Crystal; Space group; Method; Energy of Mn²⁺'s emission from r2SCAN+U [eV]
cubic perovskite CsCaF3; -; r2SCAN+U, scaled to measurement; 2.22
CaSc2O4; Fd-3m; r2SCAN+U, scaled to measurement; 2.60
ilmenite-type MgGeO3; R-3; r2SCAN+U, scaled to measurement; 1.82
Ca2Ge3O8; C2/m; r2SCAN+U, scaled to measurement; 2.07
NaMgBO3; C2/c; r2SCAN+U, scaled to measurement; 1.75
portlandite (Ca(OH)2); -; r2SCAN+U, scaled to measurement; 1.69
brucite Mg(OH)2; P-3m1; r2SCAN+U, scaled to measurement; 1.61
Ca2Bi2O5; P-1; r2SCAN+U, scaled to measurement; 1.76
BaZnP2O7; P-1; r2SCAN+U, scaled to measurement; 1.80
ordered Mg0.2Zn0.8Se; I-4; r2SCAN+U, scaled to measurement; 2.27
MgAl2GeN4; I-42m; r2SCAN+U, scaled to measurement; 2.28
Ca2TiO4; Pbam; r2SCAN+U, scaled to measurement; 1.49
Tl2Zn3F8; C2/m; r2SCAN+U, scaled to measurement; 1.99
BaZn2O3; Immm; r2SCAN+U, scaled to measurement; 1.65
hexagonal Mg3BN3; -; r2SCAN+U, scaled to measurement; 2.25
ordered Mg0.2Cd0.8S; I-4; r2SCAN+U, scaled to measurement; 2.27